- ferroelectric o-phase (Pca21) ZrO₂ (001) layer between two grounded W (110) contacts, 8 cation planes thick, bcc W strained to fit the film, abrupt single-domain model, polarization counted from cubic fluorite, with 1/2 H added for each outermost cation at its top interface, polarized toward the top interface: RPBE on r2SCAN+rVV10 geometries (remark: not checked against measurements; includes any change in the interface's reconstruction) uncorrected ΔEH vs. stoichiometric interface and H₂ (0 K) -0.41 eV per H added